Task: estimate the PBEsol on r2SCAN geometries result for an excess Cu atom in non-crystalline Zn₂SiO₄ (charge: +1, configurational average over supercells) (remark: not checked against measurements; a learned potential made the glass).
Answer: ΔE‡ for 10 Å migration from the lowest-energy site 1.30 eV

Q: What does DFT (r2SCAN) give for an excess Ru atom in non-crystalline TeO₂ (charge: 0, configurational average over supercells) (remark: not checked against measurements; a learned potential made the glass; a lower path may be missing)?
A: The ΔE‡ for 10 Å migration from the lowest-energy site is 2.91 eV.

Task: estimate the DFT (r2SCAN) result for an excess Co atom in non-crystalline Ta₂O₅ (charge: 0, configurational average over supercells) (remark: not checked against measurements; a learned potential made the glass; charge or spin leaves the guest in some cells; an electronic state is unsure).
Answer: ΔE‡ for 10 Å migration from the lowest-energy site 0.90 eV

Task: estimate the DFT (r2SCAN) result for an excess Ni atom in non-crystalline HfAl₂O₅ (charge: +2, configurational average over supercells) (remark: not checked against measurements; a learned potential made the glass; a lower path may be missing).
Answer: ΔE‡ for 10 Å migration from the lowest-energy site 2.32 eV

Task: estimate the HSE06 on r2SCAN geometries result for an excess Mo atom in non-crystalline Ge₂As₃Se₅ (charge: +1, configurational average over supercells) (remark: not checked against measurements; a learned potential made the glass; the guest binds to a flaw of the glass in some cells).
Answer: ΔE‡ for 10 Å migration from the lowest-energy site 2.10 eV

Task: estimate the DD-PBE0 on r2SCAN geometries result for Be interstitial in carbon-doped oxide (SiCOH) with CH3:Si = 2:3 (charge: 0, configurational average over supercells) (remark: not checked against measurements; the glass is a bond-switching model; charge or spin leaves the guest in some cells; a lower path may be missing).
Answer: ΔE‡ for 10 Å migration from the lowest-energy site 3.58 eV

Q: What does DD-PBE0 on r2SCAN geometries give for an excess In atom in non-crystalline TiO₂ (charge: +3, configurational average over supercells) (remark: not checked against measurements; a learned potential made the glass; a lower path may be missing)?
A: The ΔE‡ for 10 Å migration from the lowest-energy site is 2.93 eV.

Task: estimate the r2SCAN+rVV10 on r2SCAN geometries result for a single Ir interstitial in bond-switching amorphous SiO₂ of ordinary density (charge: 0, configurational average over supercells) (remark: not checked against measurements; the glass is a bond-switching model).
Answer: ΔE‡ for 10 Å migration from the lowest-energy site 2.22 eV

Q: What does HSE06 on r2SCAN geometries give for an Mg atom added to borophosphosilicate glass (3 B : 2 P : 14 Si) (charge: 0, configurational average over supercells) (remark: not checked against measurements; the glass is a bond-switching model; a lower path may be missing)?
A: The ΔE‡ for 10 Å migration from the lowest-energy site is 2.51 eV.

Task: estimate the DFT (r2SCAN) result for an excess Ni atom in non-crystalline SrTiO₃ (charge: +2, configurational average over supercells) (remark: not checked against measurements; a learned potential made the glass).
Answer: ΔE‡ for 10 Å migration from the lowest-energy site 2.14 eV

Q: What does HSE06 on r2SCAN geometries give for one Ta interstitial in carbon-doped oxide (SiCOH) with one in four bridges being CH₂ (charge: +1, configurational average over supercells) (remark: not checked against measurements; the glass is a bond-switching model; charge or spin leaves the guest in some cells; an electronic state is unsure; a saddle is unconfirmed; a lower path may be missing)?
A: The ΔE‡ for 10 Å migration from the lowest-energy site is 4.93 eV.

Task: estimate the DFT (r2SCAN) result for an excess Co atom in non-crystalline ZrO₂ (charge: +2, configurational average over supercells) (remark: not checked against measurements; a learned potential made the glass; a lower path may be missing).
Answer: ΔE‡ for 10 Å migration from the lowest-energy site 2.91 eV